Calculated properties

Q: What does HSEsol give for a (100) slab of KLiZnTe2 in I-4m2, #119 (film 4.3 angstroms in thickness)?
A: The calculated smallest direct gap is 2.719 eV.

Task: estimate the r²SCAN+rVV10 result for a sheet of InPbClI2 in Cmcm (3 layers).
Answer: calculated band gap 2.4 eV

Q: What does SOGGA give for a (110) slab of L21 TiPd2Al (film 10.9 angstroms in thickness)?
A: The work function is 4.3 eV.

Q: What does r2SCAN meta-GGA give for Ca incorporated on the Ti sublattice (Ca_Ti) in tialite (aluminum titanate) (1/6 substitution)?
A: The lattice constant a is 3.634 Å, the lattice constant b is 9.457 Å, the lattice constant c is 9.752 Å, the mean distance from the doped site to its 6 nearest neighbours is 2.275 Å and the change in volume per atom is 3.160 %.

Task: estimate the PET-OMat-S (machine-learned potential) result for Pd3RhNi4As2P2 in I4mm, #107.
Answer: shear modulus (Hill average) 26.82 GPa, Young's modulus (Hill average) 76.31 GPa, highest zone-centre vibration of the computed cell 389.9 cm⁻¹, energy of mixing from Rh2Ni2AsP and Pd2Ni2AsP in the P4mm structure 3.397 meV/atom, Poisson's ratio (Hill average) 0.422 and longitudinal speed of sound in a polycrystal 4.723 km/s

Q: What does DFT-LDA give for a (110) slab of Sc3AgIn2 in P4/mmm, #123 (film 9.5 angstroms in thickness) (remark: doubtful)?
A: The density of states within about 0.2 eV of the Fermi level is 1.035 states/eV per atom.

Q: What does HSE06 hybrid DFT give for a (100) slab of AgZnPS4 in I-4, #82 (film 8.5 angstroms in thickness)?
A: The ionization energy is 6.8 eV.

Q: What does r2SCAN meta-GGA give for Mg5Zn in P-6m2?
A: The lattice constant a is 3.151 Å, the lattice constant c is 14.72 Å, the density is 2.453 g/cm³, the mean distance to the nearest neighbour is 2.993 Å and the shortest distance between two atoms is 2.834 Å.

Q: What does rVV10 give for a 2D form of 1T'-tungsten ditelluride in P2_1/m, #11 (4-layer stack)?
A: The cleavage energy is 0.5 J/m2.

Task: estimate the r²SCAN+rVV10 result for nickel carbide in R-3c, #167 (remark: doubtful: it includes the strain energy of another functional's geometry).
Answer: formation energy 0.1 eV/atom
When Ni3C (hexagonal, R-3c) is measured, the formation enthalpy is 36 kJ/mol, or 0.0933 eV/atom (298 K).

Task: estimate the r2SCAN meta-GGA result for Ni incorporated on the Ir sublattice (Ni_Ir) in EuIrAl4Si2 in P4/mmm, #123 (1/4 substitution).
Answer: substitution energy 1.4 eV

Q: What does HSE06 hybrid DFT give for a neutral Sn-on-Rh antisite (Sn_Rh) (site 3 of 3) in Rh4Sn5 in Fmmm, #69 (36-atom host supercell, Rh-rich regime) (remark: doubtful: it includes the strain energy of another functional's geometry)?
A: The formation energy is 3.3 eV.

Task: estimate the DFT-LDA result for the (110) surface of MnPdAl2 in P4/mmm (8.0 Å film).
Answer: work function 4.9 eV

Task: estimate the WC result for Y substituting for Lu in Sr2LuBiO6 in P21/c (1 in 4) (remark: doubtful).
Answer: calculated widest gap near the Fermi level 2.317 eV

Task: estimate the r2SCAN meta-GGA result for neutral interstitial Cu (Cu_i) in Ga4AsSb3 in P-4m2, #115 (simulation box of 32 atoms).
Answer: largest shift of a host atom 0.142 Å

Q: What does MACE-MPA-0 (machine-learned potential) give for CaY3Bi4 in P2/c?
A: The shear modulus (Hill average) is 19.00 GPa, the Young's modulus (Hill average) is 49.39 GPa, the Poisson's ratio (Hill average) is 0.300, the longitudinal speed of sound in a polycrystal is 3.022 km/s, the transverse speed of sound in a polycrystal is 1.616 km/s and the elastic Debye temperature is 168.2 K.

Task: estimate the DFT-LDA result for Mo substituting for Cr in ScAgH4Cr2O10 in P-1 (1 in 6).
Answer: calculated widest gap near the Fermi level 1.553 eV and calculated gap between filled and empty levels 1.553 eV

Q: What does HSE06 hybrid DFT give for a neutral P monovacancy (V_P) (site 4 of 4) in Ga5Al3N4P4 in Pm, #6 (simulation box of 32 atoms)?
A: The calculated gap between filled and empty levels is 0.000 eV.

Q: What does SCAN+rVV10 give for RbSbTe2 in R-3m, #166?
A: The calculated widest gap near the Fermi level is 0.784 eV and the calculated gap between filled and empty levels is 0.784 eV.

Task: estimate the r²SCAN-L result for Li substituting for Ga in InGaZnO4 in R3m (1 in 7) (remark: doubtful: it includes the strain energy of another functional's geometry).
Answer: substitution energy 3.2 eV

Task: estimate the OFR2 result for a neutral Bi-on-Ti antisite (Bi_Ti) in Hf3TiBi4 in Pmmn, #59 (32-atom supercell, elemental reference states) (remark: doubtful: it includes the strain energy of another functional's geometry).
Answer: formation energy 1.5 eV

Q: What does r2SCAN meta-GGA give for a (001) slab of thenardite-type cadmium orthosilicate (film 5.9 angstroms in thickness)?
A: The electron affinity is 5.1 eV.

Q: What does r²SCAN+rVV10 give for Ga4AlAs4Sb in R3m?
A: The formation energy is -0.4 eV/atom.

Task: estimate the DFT-LDA result for a neutral Ra monovacancy (V_Ra) in Ra2MgF6 in I4/mmm, #139 (45-atom supercell, elemental reference states) (remark: doubtful: it includes the strain energy of another functional's geometry).
Answer: formation energy 13.5 eV

Q: What does HSE06 hybrid DFT give for a (010) slab of Ba2RuO2Se2 in C2/m, #12 (film 4.0 angstroms in thickness) (remark: doubtful: it includes the strain energy of another functional's geometry)?
A: The surface energy is 0.5 J/m2.

Q: What does DFT (PBEsol) give for a (100) slab of Fe4Co3Pd in I4/mmm, #139 (film 9.6 angstroms in thickness)?
A: The net magnetic moment is 2.1 μB/atom.

Task: estimate the r²SCAN+rVV10 result for Bi incorporated on the Te sublattice (Bi_Te) (site 3 of 4) in Mg3Cd3S2Te4 in P1, #1 (1/12 substitution) (remark: doubtful: it includes the strain energy of another functional's geometry).
Answer: substitution energy 2.3 eV

Task: estimate the DFT (PBEsol) result for Sc8Sn2SeS5 in Immm.
Answer: bulk modulus 91 GPa

Task: estimate the OFR2 result for a neutral In monovacancy (V_In) in Y3IrPdAgIn3 in P3, #143 (simulation box of 27 atoms).
Answer: density of states within about 0.4 eV of the Fermi level 0.567 states/eV per atom

Task: estimate the DFT (PBEsol) result for Sc2CoSi2 in C2/m, #12.
Answer: density of states within about 0.4 eV of the Fermi level 0.690 states/eV per atom

Q: What does PET-OMat-S (machine-learned potential) give for Ba2SrZn2Ga2 in R-3m, #166?
A: The elastic constant C11 is 24.82 GPa, the elastic constant C12 is -2.74 GPa, the elastic constant C13 is 0.17 GPa, the elastic constant C33 is 0.42 GPa and the elastic constant C44 is 0.07 GPa.

Q: What does r2SCAN meta-GGA give for a (001) slab of ullmannite-type IrSbS (film 6.0 angstroms in thickness)?
A: The ionization energy is 5.1 eV.